DFT results

the SiH$_3$Cl/RuAl(110) adsorption system with a bare substrate (coverage 1.00 per nm², reacted: split into SiH (on Ru), 2 × H (on Ru) and Cl (on Al and Ru), 2 Si-H and 1 Si-Cl bonds opened) was studied in r2SCAN+rVV10 (remark: this method missed its lab check; other products may be lower), where its E$_{ads}$ for reactive adsorption from the gas phase (negative if exothermic) equals -4.24 eV. The reaction O-H* + HfCp(NMe2)3 → O-Hf(C5H5)(NMe2)2* + HNMe2 (HfCp(NMe2)3 = (cyclopentadienyl)tris(dimethylamido)hafnium) at a full inhibitor layer of ethanethiol (bound by EtSH + OH* → C2H5S* + H2O; 3.3 per nm²), less one molecule per cell, on amorphous HfO$_2$ surface with an OH density of 6.7 nm⁻² (surface cell area 1.19 nm²) was studied in ωB97M-V//r2SCAN+rVV10 (remark: not checked against measurements; one patch of a glass that a learned potential made), where its reaction energy including product desorption, relative to the separated reactants equals -1.35 eV. Within ωB97M-V//ωB97X-D3(BJ), gaseous Se(iPr)2 (name: diisopropylselenium) (remark: not checked against measurements) is found to have an IP_ad of 7.84 eV. Within transition-state theory on HSE06-D3(BJ)//r2SCAN+rVV10, the reaction [C6H5N]H* + Mo(NMe2)4 → [C6H5N]Mo(NMe2)3* + HNMe2 (Mo(NMe2)4 = tetrakis(dimethylamido)molybdenum) at a full inhibitor layer of aniline (bound by aniline + OH* → C6H6N* + H2O; 4.5 per nm²), less one molecule per cell, on amorphous Al2O3 with 7.2 OH per nm² (1.11 nm² cell, gas at 10 Pa) (remark: not checked against measurements; an unconfirmed saddle; its electronic state is in doubt; one patch of a glass that a learned potential made; the slab has a lower form; with estimated vibrations) is found to have an Arrhenius activation energy E$_a$ with the adsorbed state as initial state, T = 250 °C of 2.60 eV, a log10 of the first-order rate constant for reaction of the adsorbed species, in s⁻¹, at 250 °C of -15.6, a log10(k$_{rev}$/s⁻¹) at 250 °C of 11.1 and a log10 of the reactive sticking probability at 250 °C of -27.8. An inhibitor layer of CF3COOH (bound by CF3COOH + OH* → C2O2F3* + H2O) on methyl-terminated amorphous SiO$_2$ with residual OH (2.8 Si-CH$_3$ and 1.4 OH per nm²), a model of SiOCH (surface cell area 1.45 nm²) was studied in rev-vdW-DF2//r2SCAN+rVV10 (remark: r2SCAN+rVV10 missed its lab check on layers' densities and losses; another form might fill its gaps; one patch of a glass that a learned potential made; the slab may have a lower form; this layer may not form), where its coverage at saturation, defined by site exhaustion or by further molecules gaining over 0.5 eV less than the first equals 0.7 molecules per nm². The reaction [C2F3O2]* + HfCp(NMe2)3 → NMe2* + [C2F3O2]Hf(C5H5)(NMe2)2 (HfCp(NMe2)3 = (cyclopentadienyl)tris(dimethylamido)hafnium) at a full inhibitor layer of CF3COOH (bound by CF3COOH + NH2* → C2O2F3* + NH3; 3.4 per nm²) on amorphous Si$_3$N$_4$ with surface densities of 4.3 NH$_2$ and 4.3 NH per nm² (surface cell area 1.16 nm²) was studied in HSE06-D3(BJ)//r2SCAN+rVV10 (remark: not checked against measurements; its edge-sharing tetrahedra may be unusually reactive; one patch of a glass that a learned potential made; the slab has a lower form), where its ΔE$_r$ for forming the adsorbed products from the non-interacting reactants equals -1.40 eV and its reaction energy including product desorption, relative to the separated reactants equals -0.88 eV. the reaction CC(O)CC(C)O* → CC(C)O* + CCO* on Mo(321) was studied in r2SCAN+rVV10//rev-vdW-DF2 (remark: not checked against measurements), where its ΔE of reaction with adsorbates at infinite separation equals -0.18 eV. An O atom (neighbours In at 2.07 Å (which has 5 O), Zn at 2.08 Å (4 O), In at 2.12 Å (5 O); 2.0 Å from the defect) at an O vacancy holding one H (charge -1; as H on metal; the missing O was bonded to 3 In and 1 Zn; nearest metals Zn at 1.5 Å, Zn at 1.7 Å, Zn at 1.8 Å, Zn at 2.4 Å and Zn at 3.2 Å) in amorphous InGaZnO4 was studied in HSE06 on r2SCAN geometries (remark: such values missed their lab check; a learned potential made the glass; metals trap two of the electrons, and in HSE06 such forms are almost never as stable as charge +1; includes a lasting rearrangement of the glass; the sign means little, as η is near 1), where its ¹⁷O quadrupole coupling C_Q (eQV_zz/h) equals -2.46 MHz and its η (EFG) equals 0.92. Within B2GP-PLYP-D3(BJ)//ωB97X-D3(BJ), the gas-phase ion-pair formation e⁻ + SiH3Me → SiH3⁺ + CH3⁻ + e⁻ (remark: not checked against measurements) is found to have a thermochemical threshold at 0 K of 11.74 eV. Within HSE06 on r2SCAN geometries, an O atom (bonded to 4 In at 2.10 to 2.31 Å) in non-crystalline In$_2$O$_3$ (defect-free, melt-quenched sample 4) (remark: such values missed their lab check; a learned potential made the glass) is found to have a ¹⁷O quadrupole coupling C_Q (eQV_zz/h) of 1.15 MHz. The reaction SiH2(g) + Cl* → SiH2Cl* (insertion in a surface bond) at a surface Si atom on Cl-covered Si(110) (1.25 nm² cell) was studied in transition-state theory on rev-vdW-DF2//r2SCAN+rVV10 (remark: not checked against measurements; a structure isn't fully relaxed; includes the strain of a crowded layer), where its log10 of the reaction rate per free site in s⁻¹ from the gas at 1 Torr and 400 °C equals 1.7, its log10 of the reaction rate per free site in s⁻¹ from the gas at 1 Torr and 600 °C equals 1.8, its log10 of the reaction rate per free site in s⁻¹ from the gas at 1 Torr and 800 °C equals 1.9 and its log10 of the reaction rate per free site in s⁻¹ from the gas at 1 Torr and 1000 °C equals 2.0. The etch step *WF2 + *F → WF3(g) (the W is an adatom, and takes F from the terrace) on W(110) with a terrace F coverage of 3.5 nm⁻² (1.13 nm² supercell) was studied in r2SCAN+rVV10, where its transition-state Bader charge of the reacting F atom equals -0.73 e. Ru(cyclo[CH2CHCHCHCHCH])(PhEt) adsorbed on Ru(0001) (PhEt: ethylbenzene) was studied in rev-vdW-DF2, where its q$_{ads}$ (Bader) equals -0.67 e, its work function change upon adsorption at one adsorbate per 1.59 nm² equals -1.41 eV and its maximum harmonic vibrational wavenumber of the adsorbate equals 3074 1/cm. Within PW6B95-D3(BJ)//ωB97X-D3(BJ), an intermediate of the gas-phase silylation Ru(EtCp)2 + SiH4 → Ru(EtCp)(SiH3) + EtCpH (singlet, whose only reacting bonds are the old Ru-C and the new Ru-Si; EtCpH: 1-ethylcyclopentadiene) (remark: not checked against measurements) is found to have a relative enthalpy at 298 K (vs. separated reactants) of 114.6 kJ mol⁻¹. single zirconium adatom on a suspended pristine graphene membrane (adatom binding site, substrate supercell of 72 atoms) was studied in r2SCAN+rVV10, where its adatom-side work function equals 3.60 eV. H atom loss from gaseous C$_2$H$_5$Br to form CH$_3$CHBr (parent molecule: bromoethane) was studied in B2GP-PLYP-D3(BJ)//ωB97X-D3(BJ) (remark: not checked against measurements), where its BDE(0 K) equals 4.08 eV. Within r2SCAN+rVV10, an inhibitor layer of butylphosphonic acid (bound by BuPO3H2 + OH* → PC4H10O3* + H2O) on amorphous MoO3 with 4.1 OH per nm² (a model of molybdenum's native oxide) (1.46 nm² cell, 0.7 molecules per nm²) (remark: one patch of a glass that a learned potential made; sensitive to the site; some protons have moved) is found to have a highest occupied level of the slab relative to vacuum of -7.58 eV and a LUMO energy of the slab relative to the vacuum level of -5.21 eV. NH$_2$(ad) on a Rh(111) slab preloaded with 1.9 C5H4Et groups per nm² (supercell area of 1.57 nm²) was studied in rev-vdW-DF2 (remark: this method missed its lab check on clean surfaces), where its ΔE$_{form}$ (ref. NH$_3$(g) and H$_2$(g)) equals -0.23 eV. the gas-phase dissociative ionization e⁻ + GeCl3(NHtBu) → GeCl2(NHtBu) + Cl⁺ + 2 e⁻ was studied in B2GP-PLYP-D3(BJ)//ωB97X-D3(BJ) (remark: not checked against measurements), where its thermochemical threshold at 0 K equals 16.71 eV. the gas-phase dissociative electron attachment e⁻ + AsH2Et → AsH2⁻ + C2H5 was studied in ωB97M-V//ωB97X-D3(BJ) (remark: not checked against measurements), where its thermochemical threshold at 0 K equals 1.36 eV. the reaction SiH3Cl* → SiH2Cl* + H* on Si-terminated tetragonal MoSi2(112) precovered with 12.1 O per nm² (1.24 nm² cell) was studied in optB88-vdW//rev-vdW-DF2 (remark: the same calculation in rev-vdW-DF2 missed its lab check on clean surfaces' barriers; the surface itself rearranges; the layer has a lower arrangement that the search missed; may include a further rebuilding of the surface), where its activation energy (E$_a$) relative to the adsorbed reactant state equals 1.40 eV and its E$_a$ of the reverse step, with the products adsorbed apart as the reference equals 1.46 eV. Si-Si oxidation by H$_2$O$_2$(aq) at SiF$_2$-Si (edge of H-passivated Si10 cage, Si(100) cluster model) (extra explicit H2O: 3, etchant: 1 mol/L, reaction type: multistep oxidation) was studied in LC-ωPBE-D3(BJ)/SMD//B3LYP-D4 (remark: this method missed its lab check), where its maximum Gibbs energy rise from the reactants or any minimum to a later transition state at 25 °C equals 74.7 kJ mol⁻¹ and its log10 of the Eyring rate constant per bond (s⁻¹) at 25 °C and 1 M etchant equals -0.3. Within DFT-r2SCAN, an O atom (bonded to 4 Ga; 3.40 Å from the defect) at an O vacancy holding one H (charge +1; as H on metal; the missing O was bonded to 3 Ga; nearest metals Ga at 1.8 Å, Ga at 2.3 Å, Ga at 2.8 Å, Ga at 3.0 Å and Ga at 3.1 Å) in amorphous indium gallium zinc oxide with an atomic ratio of In:Ga:Zn = 1:4:1 (remark: not checked against measurements; a learned potential made the glass; without the cell's charged background, about 0.2 eV higher per unit of positive charge; with the core hole its sign may differ) is found to have a ΔE$_B$(O 1s, initial state) with respect to the pristine-film O average of -0.35 eV and an O 1s BE shift (initial state only, same atom, defective minus pristine) of -0.01 eV. Within rev-vdW-DF2, Mo in place of one W atom 1.2 Å below the Si-terminated tetragonal WSi2(112) surface (remark: this method missed its lab check on pure metals) is found to have an E$_{sub}$ (Mo replacing W, solid Mo and W as references) of -0.50 eV and a segregation energy ΔE$_{seg}$ referenced to a like site 5.1 Å beneath the surface (negative values favour this site) of -0.02 eV.